{"compound": "adsorbate-free monoclinic HfO2(-111)", "system": "one impact of a neutral 25 eV Ne atom, 0 K slab, normal-incidence trajectory whose line lies 0.80 Å from O 1.2 Å under the top and 1.59 Å from Hf 1.2 Å under the top", "method": "r2SCAN molecular dynamics", "remark": "one trajectory, not a mean", "maximum depth d_max of Ne below the topmost host atom (negative above it) [Å]": 2.14, "projectile–Hf distance of closest approach [Å]": 1.66, "projectile–O distance of closest approach [Å]": 1.43, "maximum recoil energy of any O target atom [eV]": 9.84, "maximum recoil energy of any Hf target atom [eV]": 1.38}
{"compound": "gaseous Cp", "system": "name: cyclopentadienyl radical", "method": "binary-encounter-Bethe (BEB) theory on G0W0 levels//ωB97X-D3(BJ)", "remark": "not checked against measurements", "electron-impact ionization rate constant (Maxwellian EEDF, Te = 2 eV) [m³/s]": 5e-16, "electron-impact ionization rate constant (Maxwellian EEDF, Te = 3 eV) [m³/s]": 3.3e-15, "electron-impact ionization rate constant (Maxwellian EEDF, Te = 5 eV) [m³/s]": 1.8e-14, "electron-impact ionization rate constant (Maxwellian EEDF, Te = 10 eV) [m³/s]": 8.8e-14}
{"compound": "S at the (10-13)[1-210] symmetric tilt grain boundary in hcp Ru", "system": "one solute atom per 0.67 nm²", "method": "PBEsol", "remark": "only its sign in r2SCAN was checked against measurements", "Rice-Wang change in work of separation per solute atom, solute left in its as-cleaved position (negative if embrittling) [eV]": -2.34}
{"compound": "aqueous half-reaction [Ru(NH3)4(H2O)2]⁴⁺ + e⁻ ⇌ [Ru(NH3)4(H2O)2]³⁺", "method": "PBE0-D3(BJ)/SMD//B3LYP-D4 with 12 explicit outer waters", "remark": "the method's mean absolute error on like measurements is 0.19 V; a species often fell apart among outer waters", "E°_red (vs. SHE) [V]": 1.88}
{"compound": "clean InAs(110)", "system": "band of the In-N stretch of N bonded to two C and In (mixed with the skeletal bend at N bonded to two C and In; one mode per cell) at the reacting site after the step SiMe3(NMe2) → SiMe3* + NMe2*, cell area 1.6 nm²", "method": "rev-vdW-DF2", "remark": "the product may have lower forms", "ω_harm [cm^-1]": 480}
{"compound": "wurtzite gallium nitride", "system": "Sr at the Ga position (Sr_Ga), charge +1, spin 1, about Cs symmetry, nucleus: N with 3 Ga at 1.96 to 1.99 Å and 1 Sr at 2.34 Å, with the most spin, mean of 2 alike", "method": "HSE06", "principal component of A(¹⁴N) with the smallest absolute value [MHz]": -3.37, "¹⁴N HFC principal value Aii (second largest in magnitude) [MHz]": -3.55, "principal ¹⁴N hyperfine coupling constant of largest magnitude [MHz]": 52.0, "part of the ¹⁴N hyperfine constant a_iso due to core-electron spin polarization [MHz]": -18.9}
{"compound": "free-standing (011) slab of polar orthorhombic (Pca21) Hf0.5Zr0.5O2 with 8 cation layers", "system": "c-axis polarization, plane-by-plane Hf/Zr alternation, top and bottom each with 3 NH in place of O per 37 Å² cell", "method": "r2SCAN on r2SCAN+rVV10 geometries", "remark": "not checked against measurements; it may have no barrier to the lower form; sensitive to the arrangement of H; only metastable", "difference in vacuum energy level, positively poled face minus negatively poled face [eV]": -0.63}
{"compound": "a single Ni adatom on Nb(100)", "method": "transition-state theory on RPBE with r2SCAN+rVV10's prefactor", "remark": "the same calculation in r2SCAN+rVV10 missed its lab check on barriers; the prefactor is assumed, and may be tenfold off", "single-path rate of place exchange between adatom and surface atom at 25 °C [s⁻¹]": 8.7e-09, "single-path rate of place exchange between adatom and surface atom at 100 °C [s⁻¹]": 0.00011, "single-path rate of place exchange between adatom and surface atom at 250 °C [s⁻¹]": 5.2, "single-path rate of place exchange between adatom and surface atom at 400 °C [s⁻¹]": 2000}
{"compound": "otherwise H-covered Si(001)-2×1", "system": "band of the rock of GeH3 bonded to Sn (2 modes per cell) at the reacting site after the step Ge2H6(g) → GeH3* + GeH3* (at the two atoms of one dimer (bare Si and bare Sn)), 2.4 nm² cell", "method": "r2SCAN+rVV10", "remark": "the product may have lower forms", "fraction of the band's vibrational character from the assigned motion [%]": 77}
{"compound": "orthorhombic rhodium silicide", "space_group": "Pnma, no. 62", "system": "Pt at the Si position (Pt_Si)", "method": "RPBE on r2SCAN geometries", "remark": "not checked against measurements", "defect formation energy of dissolved Pt, chemical potentials fixed by bulk Pt and bulk Si [eV]": 2.82}
{"compound": "rutile tin dioxide", "system": "Ag at the Sn position (Ag_Sn), total magnetization (μB): 0 for q = +1, 1 for q = 0", "method": "DD-r2SCAN + one-dimensional multiphonon theory with HSE06 coupling", "remark": "a lower electronic state was found; from an extrapolated curve; other routes probably dominate; such values missed their lab check badly, and real capture can be far faster", "direct MPE electron capture cross section at 300 K (initial charge +1) [cm²]": 1.3e-22}
{"compound": "the gas-phase ligand exchange TaBr5 + Al(N(CH3)2)3 → Ta(N(CH3)2)Br4 + Al(N(CH3)2)2Br", "method": "ωB97X-D3(BJ)", "entropy change at 298 K and 1 bar from the separated reactants to the singlet activated complex of step 2 of 2 [J/(mol K)]": -221.5, "ZPE contribution to ΔH‡ referenced to infinitely separated reactants (singlet channel, step 2 of 2) [kJ/mol]": 10.0}
{"compound": "SiHCl3 adsorbed on amorphous Al2O3 with 7.2 F per nm²", "system": "coverage 0.90 per nm², reacted: split into SiHCl2 (on O) and Cl (on Al), 1 Si-Cl bond opened", "method": "r2SCAN+rVV10", "remark": "not checked against measurements; one small patch, and a learned potential made the glass; the surface is metastable, as it has a lower form; other products may be lower", "reactive chemisorption energy, gas-phase reference (negative = exothermic) [eV]": -1.33}
{"compound": "polar orthorhombic (Pca21) Hf0.5Zr0.5O2", "system": "(101) thin film, in-plane biaxial strain +2%, one Hf16Zr16O64 quasirandom supercell, homogeneous ferroelectric switching along the Pbcm path in which O²⁻ penetrates the cation planes", "method": "LDA", "remark": "not checked against measurements", "ferroelectric switching barrier [meV per formula unit]": 181.8, "spontaneous polarisation along c, taken as half the switched charge [μC cm⁻²]": 69.6}
{"compound": "amorphous ZrO2 on amorphous Al2O3", "system": "O atom (bonded to 3 Zr at 2.01 to 2.19 Å; 2.5 Å from the defect's centre; 0.7 Å into the amorphous ZrO2 from the interface) at an O vacancy (charge 0; 1.9 Å into the amorphous ZrO2 from the interface) in a stack", "method": "HSE06 ΔSCF", "remark": "atoms' shifts narrowly missed their lab check; one small model of the interface", "O 1s CLS vs. the same atom with the defect absent [eV]": 0.01}
{"compound": "amorphous In-Ga-O with In:Ga = 3:1", "system": "In atom (bonded to 6 O; to 5 O without the defect; 3.88 Å from the defect) at interstitial H (charge -1; as H on metal; nearest metals In at 1.8 Å, In at 2.3 Å, Ga at 2.4 Å, Ga at 2.6 Å and Ga at 2.9 Å)", "method": "r2SCAN", "remark": "such values missed their lab check, which had only other elements; a learned potential made the glass; it may ionize in a larger cell; usually not the lowest form at this charge; the sign means little, as η is near 1", "nuclear quadrupole interaction constant C_Q(¹¹⁵In) [MHz]": 190, "quadrupolar asymmetry parameter ηQ": 0.94}